Computed values

PBEsol run on Na2ZnSiSe4 in I-4, no. 82 finished: V/N = 25 Å^3/atom
r2SCAN run on RbFeF6 in R-3, no. 148 finished: single-crystal elastic constant C44 = 4.89 GPa, largest local magnetic moment (spin contribution) = 2.508 Bohr magnetons, ν_VRH = 0.282, longitudinal wave velocity of the polycrystalline aggregate = 2.957 km s⁻¹, transverse wave speed c_T in a polycrystalline solid = 1.629 km s⁻¹, elastic Debye temperature θ_D = 221.4 K
MS-B86bl run on BaYCu2Pb2 in P-3m1, no. 164 finished: DOS near E_F (about ±0.2 eV) = 0.448 states/eV per atom
PET-OMat-S (machine-learned potential) run on Nb5CrMn4 in P4/mmm, no. 123, -4.5% (001) biaxial strain finished: V/N = 14 Å^3/atom
HSE06 run on ilmenite CdSnO3 in R-3 finished: computed bandgap = 2.8 eV; vs experiment: band gap = 3.07 eV (ilmenite)
r2SCAN run on Ta10Nb3 in P-1, no. 2, at p = 6 GPa finished: maximum distance from Nb to its first-shell neighbors = 2.842 Å, (V − V_0)/V_0 = -2.884 %
HSE06 run on SnPtS4 in I41md, no. 109 (remark: doubtful: it includes the strain energy of another functional's geometry) finished: formation enthalpy = -0.1 eV atom⁻¹
GW (G0W0 from r2SCAN) run on 4H-ZnS finished: computed bandgap = 3.6 eV; vs experiment: band gap = 3.85 eV (4H)